Simulation summary

[GFN1-xTB (tight binding)] W3MoS8 (Imm2), under biaxial strain of -2% in the (010) plane: strain energy = 10.02 meV atom⁻¹, average in-plane stress (tensile positive) = -4.825 GPa
[r²SCAN] Ba3Ti2SnO9 (Cmmm), under uniaxial strain of +2.4% in the [100] direction: hole effective mass (harmonic mean over directions) = 1.263 m₀, strain energy = 6.456 meV atom⁻¹, σ (uniaxial, tension positive) = 6.460 GPa